{"compound": "BaFe₄O₇", "space_group": "P6₃/m, no. 176", "system": "+2.25% uniaxial strain along [1-100]", "method": "DFT-PBEsol", "remark": "not the ground state", "average DOS within approximately ±0.4 eV of the Fermi level [states/eV per atom]": 0.709, "electron spin polarization in an energy window around EF [%]": -56.69, "maximum spin magnetic moment on a single atom [Bohr magnetons]": 3.385}
{"compound": "PdAuAl₂", "space_group": "P3̄m1, no. 164", "method": "TM", "average DOS within approximately ±0.4 eV of the Fermi level [states/eV per atom]": 0.418}
{"compound": "CuCr₂Se₄", "space_group": "Fd3̄m, no. 227", "system": "-1.5% uniaxial strain along [111]", "method": "DFT-PBEsol", "average DOS within approximately ±0.4 eV of the Fermi level [states/eV per atom]": 0.347, "electron spin polarization in an energy window around EF [%]": 66.79, "maximum spin magnetic moment on a single atom [Bohr magnetons]": 2.755, "strain-induced change in total energy [meV per atom]": 1.204, "uniaxial normal stress (compression negative) [GPa]": -1.299, "measured": "unstrained CuCr2Se4 (spinel, Fd-3m): ordered moment = 2.8079 μB (for Cr, 4.2 K, B site)"}
{"compound": "HfZrV₆Ge₄", "space_group": "Amm2, no. 38", "system": "-1.2% biaxial strain in the (001) plane", "method": "mBEEF", "remark": "doubtful: the average over energy may be far from the value at the Fermi level itself, and can even change the other way", "average DOS within approximately ±0.4 eV of the Fermi level [states/eV per atom]": 0.472}
{"compound": "MoVPt2Se8", "space_group": "P2/m", "method": "DFT-HSE06", "average DOS within approximately ±0.4 eV of the Fermi level [states/eV per atom]": 0.272, "electron spin polarization in an energy window around EF [%]": 44.71, "maximum spin magnetic moment on a single atom [Bohr magnetons]": 1.829}
{"compound": "Cu₃IrIn₈", "space_group": "Pm3̄m, no. 221", "system": "at 4.5 GPa", "method": "r2SCAN+SOC", "remark": "doubtful", "average DOS within approximately ±0.4 eV of the Fermi level [states/eV per atom]": 0.393}
{"compound": "Nb₄GaC₃", "space_group": "P6₃/mmc, no. 194", "method": "DFT-r2SCAN", "average DOS within approximately ±0.4 eV of the Fermi level [states/eV per atom]": 0.306}
{"compound": "Mo₂S₂SeTe", "space_group": "P2₁/m, no. 11", "method": "optB88-vdW", "average DOS within approximately ±0.4 eV of the Fermi level [states/eV per atom]": 0.314}